[HSE06 hybrid DFT] baddeleyite (zirconium(IV) oxide), Si_Zr defect, charge -1, spin 1/2, about C1 symmetry, nucleus: O with 1 Si at 1.66 Å and 2 Zr at 2.13 to 2.22 Å, 1.66 Å from the atom with the most spin: isotropic ¹⁷O hyperfine coupling a = -63.1 MHz, axial ¹⁷O hyperfine coupling b (A∥ = a + 2b) = -8.58 MHz, quadrupole coupling eQVzz/h of ¹⁷O = -3.29 MHz, field-gradient asymmetry η = 0.51, net spin on the atom (in its Voronoi cell) = 0.053 electrons, net s spin on the atom (in its PAW sphere) = 0.007 electrons
[r2SCAN on HSE06 geometries] monoclinic hafnium(IV) oxide (P21/c, #14), Ta_Hf defect, charge -1, spin 1, about C1 symmetry, nucleus: O with 3 Hf at 2.13 to 2.23 Å and 1 Ta at 2.21 Å, 2.21 Å from the atom with the most spin (remark: in a test radical the isotropic part was over 25% off the all-electron value): isotropic ¹⁷O hyperfine coupling a = -1.86 MHz, axial ¹⁷O hyperfine coupling b (A∥ = a + 2b) = -2.04 MHz
[PBEsol on HSE06 geometries] α-quartz silicon(IV) oxide, Fe_Si defect, charge +1, spin 3/2, about C2 symmetry, nucleus: O with 2 Si at 1.60 to 1.63 Å, 3.5 Å from the atom with the most spin, mean of 2 alike: isotropic ¹⁷O hyperfine coupling a = -1.47 MHz, axial ¹⁷O hyperfine coupling b (A∥ = a + 2b) = -0.47 MHz, quadrupole coupling eQVzz/h of ¹⁷O = -5.14 MHz, net spin on the atom (in its Voronoi cell) = 0.006 electrons
[DD-PBE0 on HSE06 geometries] HfSiO4 (hafnium(IV) silicate) (I41/amd, #141), V_O defect, charge -1, spin 1/2, about Cs symmetry, nucleus: O with 1 Si at 1.69 Å and 2 Hf at 2.09 to 2.23 Å, 3.94 Å from the atom with the most spin, mean of 2 alike (remark: this charge is never the stable one): isotropic ¹⁷O hyperfine coupling a = -11.3 MHz, axial ¹⁷O hyperfine coupling b (A∥ = a + 2b) = -1.56 MHz, net spin on the atom (in its Voronoi cell) = 0.011 electrons
[r2SCAN on HSE06 geometries] argutite (germanium(IV) oxide), Cu_Ge defect, charge -1, spin 1, about D2h symmetry, nucleus: O with 2 Ge at 1.84 Å and 1 Cu at 1.96 Å, 1.96 Å from the atom with the most spin, mean of 2 alike (remark: in a test radical the isotropic part was over 25% off the all-electron value): isotropic ¹⁷O hyperfine coupling a = -43.9 MHz, axial ¹⁷O hyperfine coupling b (A∥ = a + 2b) = -10.4 MHz
[HSE06 hybrid DFT] theta-aluminum(III) oxide, H_i defect, charge 0, spin 1/2, about Cs symmetry, nucleus: O with 4 Al at 1.82 to 2.00 Å, 2.25 Å from the atom with the most spin, mean of 2 alike (remark: this charge is never the stable one): isotropic ¹⁷O hyperfine coupling a = -22.6 MHz, axial ¹⁷O hyperfine coupling b (A∥ = a + 2b) = -4.97 MHz, quadrupole coupling eQVzz/h of ¹⁷O = -0.90 MHz, field-gradient asymmetry η = 0.13, net spin on the atom (in its Voronoi cell) = 0.028 electrons, net s spin on the atom (in its PAW sphere) = 0.003 electrons
[HSE06 hybrid DFT] cubic yttrium sesquioxide, F_O defect, charge 0, spin 1/2, about C1 symmetry, nucleus: O with 4 Y at 2.21 to 2.29 Å, 4.32 Å from the atom with the most spin (remark: this charge is never the stable one): isotropic ¹⁷O hyperfine coupling a = -14.1 MHz, axial ¹⁷O hyperfine coupling b (A∥ = a + 2b) = -3.47 MHz, quadrupole coupling eQVzz/h of ¹⁷O = -0.87 MHz, field-gradient asymmetry η = 0.89, net spin on the atom (in its Voronoi cell) = 0.064 electrons, net s spin on the atom (in its PAW sphere) = 0.002 electrons
[r2SCAN on HSE06 geometries] InGaZnO4 (indium gallium zinc oxide) (P2/m, #10), Al_Ga-V_Zn, Ga and Zn ordered in rows, charge -1, spin 1/2, about C1 symmetry, nucleus: O with 2 Ga at 1.87 to 2.15 Å and 2 Zn at 2.00 to 2.03 Å, 2.54 Å from the atom with the most spin (remark: this charge is never the stable one; in a test radical the isotropic part was over 25% off the all-electron value): isotropic ¹⁷O hyperfine coupling a = -10.4 MHz, axial ¹⁷O hyperfine coupling b (A∥ = a + 2b) = -14.2 MHz
[DD-PBE0 on HSE06 geometries] MgO (magnesium monoxide) (Fm-3m, #225), N_O defect, charge 0, spin 1/2, about D3d symmetry, nucleus: O with 6 Mg at 2.10 Å, 5.94 Å from the atom with the most spin, mean of 6 alike: isotropic ¹⁷O hyperfine coupling a = -0.21 MHz, axial ¹⁷O hyperfine coupling b (A∥ = a + 2b) = -0.19 MHz, quadrupole coupling eQVzz/h of ¹⁷O = -0.04 MHz, net spin on the atom (in its Voronoi cell) = 0.001 electrons
[PBEsol on HSE06 geometries] anatase titanium(IV) oxide, N_O-H_i, charge +1, spin 1/2, about Cs symmetry, nucleus: O with 3 Ti at 1.92 to 1.99 Å, 2.61 Å from the atom with the most spin, mean of 2 alike (remark: this charge is never the stable one): isotropic ¹⁷O hyperfine coupling a = -0.87 MHz, axial ¹⁷O hyperfine coupling b (A∥ = a + 2b) = -2.34 MHz, quadrupole coupling eQVzz/h of ¹⁷O = -0.90 MHz, net spin on the atom (in its Voronoi cell) = 0.013 electrons
[r2SCAN on HSE06 geometries] bixbyite diindium trioxide (Ia-3, #206), Fe_In defect, charge +2, spin 3/2, on the In site with 6 O at a mean 2.18 Å, about S6 symmetry, nucleus: O with 4 In at 2.10 to 2.27 Å, 4.04 Å from the atom with the most spin, mean of 6 alike (remark: in a test radical the isotropic part was over 25% off the all-electron value): isotropic ¹⁷O hyperfine coupling a = -1.64 MHz, axial ¹⁷O hyperfine coupling b (A∥ = a + 2b) = -0.64 MHz
[PBEsol on HSE06 geometries] monoclinic gallium sesquioxide, Cu_Ga defect, charge 0, spin 1, on the Ga site with 6 O at a mean 2.00 Å, about Cs symmetry, nucleus: O with 2 Ga at 1.83 Å and 1 Cu at 1.94 Å, 1.94 Å from the atom with the most spin: isotropic ¹⁷O hyperfine coupling a = -37.8 MHz, axial ¹⁷O hyperfine coupling b (A∥ = a + 2b) = -9.73 MHz, quadrupole coupling eQVzz/h of ¹⁷O = 7.56 MHz, net spin on the atom (in its Voronoi cell) = 0.118 electrons
[DD-PBE0 on HSE06 geometries] wurtzite ZnO (P63mc), N on O's site next to interstitial Zn, charge +2, spin 1/2, about C1 symmetry, nucleus: O with 4 Zn at 1.94 to 1.99 Å, 3.18 Å from the atom with the most spin: isotropic ¹⁷O hyperfine coupling a = -9.77 MHz, axial ¹⁷O hyperfine coupling b (A∥ = a + 2b) = -8.27 MHz, quadrupole coupling eQVzz/h of ¹⁷O = -0.79 MHz, net spin on the atom (in its Voronoi cell) = 0.047 electrons
[HSE06 hybrid DFT] Si2N2O (Cmc21), vacancy of O, charge -1, spin 1/2, about C1 symmetry, nucleus: O with 2 Si at 1.63 Å, 3.64 Å from the atom with the most spin: isotropic ¹⁷O hyperfine coupling a = -9.50 MHz, axial ¹⁷O hyperfine coupling b (A∥ = a + 2b) = -3.59 MHz, quadrupole coupling eQVzz/h of ¹⁷O = -4.83 MHz, field-gradient asymmetry η = 0.16, net spin on the atom (in its Voronoi cell) = 0.040 electrons, net s spin on the atom (in its PAW sphere) = 0.001 electrons
[r2SCAN on HSE06 geometries] HfZrO4 (Pc), Cu on Hf's site, polar orthorhombic phase, Hf and Zr in alternate (001) planes, charge -1, spin 1, about C1 symmetry, nucleus: O with 1 Cu at 2.07 Å, 2 Zr at 2.14 to 2.28 Å and 1 Hf at 2.25 Å, 2.07 Å from the atom with the most spin (remark: in a test radical the isotropic part was over 25% off the all-electron value): isotropic ¹⁷O hyperfine coupling a = -24.8 MHz, axial ¹⁷O hyperfine coupling b (A∥ = a + 2b) = -11.0 MHz